* ZnInGaO4 (R3m), Pb substitutional on Zn: HSE06 minimum Pb–O interatomic distance in charge state +2 2.05 Å, Pb off-site displacement, q = +2 0.04 Å, minimum Pb–O interatomic distance in charge state +1 2.15 Å, Pb off-site displacement, q = +1 0.04 Å, minimum Pb–O interatomic distance in charge state 0 2.26 Å, Pb off-site displacement, q = 0 0.12 Å